First-principles data

| crystal | space group | method | remark | largest atomic moment [μB] | magnetisation [T] | size of the spin polarisation at Fermi level [%] | lead of parallel spins over the best other order [meV per magnetic atom] |
|---|---|---|---|---|---|---|---|
| Zn2Mg3O5 | P3m1 | r2SCAN | - | 0.19 | 0.00 | 48 | 7 |
| TaMn7Ni8As8 | Pm | r2SCAN | the magnetic order is undecided | 3.87 | 0.40 | 21 | -21 |